DFT results

- one CO molecule on suspended monolayer h-BN containing an 16-atom pore of four rings fused as in pyrene, edged by 10 atoms each terminated with one H, the two faces of the relaxed defect are inequivalent, one labelled upper: RPBE-D3(0) on r2SCAN+rVV10 geometries (remark: r2SCAN+rVV10 missed its lab check on the few such cases measured; partly strain, at r2SCAN+rVV10's lattice constant; this method shows no barrier at that structure) sieving barrier relative to the upper-side physisorption well -0.007 eV